L21 AlRu$_2$Cr | LDA (remark: not the ground state) | magnetization M: 0.23 μ_B/atom
InFeCo$_2$ (P4/mmm, No. 123), in the unit cell of Co$_2$FeAl | PBE | magnetization M: 1.26 μ_B/atom